Calculated properties

formula & case & method & remark & result \\
\hline
HNMe2 adsorbed on bare RuAl(110) & 1.00 intact molecules per nm² & r²SCAN+rVV10 & this method missed its lab check & adsorption energy (negative if bound) -1.41 eV \\
pristine TiN(100) & tricarbonyl(trimethylenemethane)ruthenium adsorbed on a full inhibitor layer of aniline (bound by aniline → C6H6N* + ½ H2; 4.5 per nm²), less one molecule per cell,, 1.78 nm² supercell & r²SCAN+rVV10 & - & shortest distance from the molecule's O to an inhibitor's H 2.20 Å; shortest distance from the molecule's O to the surface's Ti 2.32 Å; height of the precursor's Ru above the undisturbed layer's top heavy atom -1.5 Å; net Bader charge of the adsorbed molecule -0.11 e \\
the reaction cyclo[C(C(C)(CH3))CHCHC(CO)CHCH]* + O* → cyclo[C(C(C)(CH2))CHCHC(CO)CHCH]* + OH* on Ru(10-11) & - & rev-vdW-DF2 & - & C-H distance in the transition state (breaking bond) 1.42 Å; H-O distance in the transition state (forming bond) 1.19 Å; magnitude of the transition state's imaginary frequency (rigid slab) 1213 cm-1; net Bader charge on the adsorbate in the transition state -2.17 e; zero-point correction to the forward barrier -0.14 eV \\
the gas-phase reaction Si(iPr)(NMe2)3 → SiH(NMe2)3 + propene & - & transition-state theory on ωB97M-V//PBE0-D3(BJ) & not checked against measurements & log10 of the high-pressure rate constant in s⁻¹ (200 °C) -27.0; log10 of the high-pressure rate constant in s⁻¹ (300 °C) -20.0; log10 of the high-pressure rate constant in s⁻¹ (400 °C) -15.1 \\